Calculations on Ag3PS2Te2 (space group C2) with HISS yield an electron effective mass m* of 0.21 mₑ.
With r2SCAN meta-GGA, we obtain for Sc2ZrN (space group Immm) an atomic volume of 18.4 Å³/atom.
With PET-OMAD-S (machine-learned potential), we obtain for MgYPdAg (space group F-43m) a longitudinal sound velocity vl (polycrystalline) of 3.922 km/s, a speed of sound (shear waves, polycrystal) of 1.702 km/s and a Debye characteristic temperature from elastic data of 213.0 K.
With HISS, we obtain for ScVO2Br2 (space group Pmm2) a maximum spin magnetic moment on a single atom of 1.687 μ_B.
With DFT-LDA, we obtain for Zn2SnPbSb4 (space group I-4) (P = 1.5 GPa) a density of states N(E) averaged over approximately EF ± 0.2 eV of 0.071 states/eV per atom.
With MACE-MPA-0+D3(BJ) (machine-learned potential), we obtain for CaH4S2Br2 (space group C2/m) a lowest Γ-point phonon frequency excluding acoustic modes (imaginary reported as negative) of -133.3 cm^-1.
With r²SCAN+D3(BJ), we obtain for VNIBr3 (space group P-1) (on the lattice of VNICl3) a theoretical Eg^dir of 1.225 eV.
With rev-vdW-DF2, we obtain for Ge2SeTe (space group R3m) a formation energy of -0.13 eV atom⁻¹.
Calculations on Na2GeBr2Cl2 (space group Cmmm) with DFT-LDA yield an electron effective mass m* of 0.46 mₑ.
Calculations on Rb2Mg2H4ClF (space group I4/mmm) with DFT-LDA yield an atomic volume of 15.0 Å³/atom.
Calculations on ordered Ba0.5Sr1.5Zn (space group P4mm) with HSE06 hybrid DFT (remark: without LO-TO splitting) yield a top zone-centre optical mode of 109 cm^-1.
Calculations on Cd3SnTe4 (space group I-42m) with rVV10 (remark: doubtful: it includes the strain energy of another functional's geometry) yield a formation energy of -0.26 eV atom⁻¹.